crystal  method  remark  result
81SnO<sub>2</sub>-19In<sub>2</sub>O<sub>3</sub> glass (mol%)  r²SCAN+rVV10  a learned potential made the glass  density 6.711 g/cm³; E 118 GPa; cation coordination number (mean) 5.85; mean bond distance 2.100 Å; energy of formation -1.76 eV atom⁻¹
amorphous Si51Y25Al24 oxynitride with 46% N  r²SCAN+rVV10  a learned potential made the glass  density 3.627 g/cm³; E 142 GPa; cation coordination number (mean) 4.66; mean bond distance 1.959 Å; energy of formation -2.35 eV atom⁻¹
amorphous Hf48Sr22Al20Ba10 oxide  r²SCAN+rVV10  a learned potential made the glass  density 6.600 g/cm³; E 91.1 GPa; cation coordination number (mean) 5.89; mean bond distance 2.249 Å; energy of formation -3.51 eV atom⁻¹
Ge<sub>5</sub>Te<sub>52</sub>Se<sub>43</sub> glass  r²SCAN+rVV10  a learned potential made the glass  density 5.141 g/cm³; E 15.1 GPa; mean coordination number ⟨r⟩ 2.23; mean bond distance 2.610 Å; energy of formation 0.0649 eV atom⁻¹
glassy Ni<sub>50</sub>B<sub>35</sub>Ta<sub>15</sub>  r²SCAN  a learned potential made the glass  density 10.06 g/cm³; mean coordination number ⟨r⟩ 11.4; mean bond distance 2.392 Å; energy of formation -0.229 eV atom⁻¹
Si<sub>33</sub>Ge<sub>5</sub>Se<sub>62</sub> glass  r²SCAN+rVV10  a learned potential made the glass  density 3.308 g/cm³; E 14.2 GPa; mean coordination number ⟨r⟩ 2.74; mean bond distance 2.320 Å; energy of formation -0.343 eV atom⁻¹
Ge<sub>9</sub>Ga<sub>7</sub>S<sub>84</sub> glass  a learned potential  -  density 2.319 g/cm³; atomic number density ρ<sub>0</sub> 36.42 atoms/nm³; average coordination 2.337
Sb<sub>35</sub>As<sub>5</sub>Se<sub>60</sub> glass  r²SCAN+rVV10  a learned potential made the glass  density 5.103 g/cm³; E 16.5 GPa; mean coordination number ⟨r⟩ 2.51; mean bond distance 2.617 Å; energy of formation -0.171 eV atom⁻¹
34.2Ta<sub>2</sub>O<sub>5</sub>-43TiO<sub>2</sub>-22.8HfO<sub>2</sub> glass (mol%)  r²SCAN+rVV10  a learned potential made the glass  density 6.807 g/cm³; E 110 GPa; cation coordination number (mean) 5.73; mean bond distance 1.986 Å; energy of formation -3.20 eV atom⁻¹
Ge<sub>23</sub>In<sub>11</sub>Te<sub>39</sub>Se<sub>27</sub> glass  r²SCAN+rVV10  a learned potential made the glass  density 5.233 g/cm³; E 23.2 GPa; mean coordination number ⟨r⟩ 2.88; mean bond distance 2.636 Å; energy of formation -0.148 eV atom⁻¹
83.7TiO<sub>2</sub>-16.3Bi<sub>2</sub>O<sub>3</sub> glass (mol%)  r²SCAN+rVV10  a learned potential made the glass  density 5.658 g/cm³; E 92.1 GPa; cation coordination number (mean) 5.80; mean bond distance 2.071 Å; energy of formation -2.83 eV atom⁻¹
Ge<sub>11</sub>Te<sub>49</sub>Se<sub>40</sub> glass  r²SCAN+rVV10  a learned potential made the glass  density 5.016 g/cm³; E 16.8 GPa; mean coordination number ⟨r⟩ 2.35; mean bond distance 2.586 Å; energy of formation 0.00915 eV atom⁻¹